Calculated properties

compound; system; functional; remark; enthalpy barrier at 298 K with respect to the free reactants on the singlet potential energy surface [kJ mol⁻¹]
the gas-phase reaction Hf(CH3O)(MeCp)2(CH3) + cyclo[NHSiH2NHSiH2] → Hf(cyclo[NSiH2NHSiH2])(MeCp)2(CH3) + CH3OH; "second reactant: a molecular model of a silazane ring of two Si; surface modeled: silicon nitride"; r2SCAN-D4//ωB97X-D3(BJ); "not checked against measurements; a structure keeps a stray imaginary mode; part of the path wasn't followed, so the barrier may be higher"; 41.7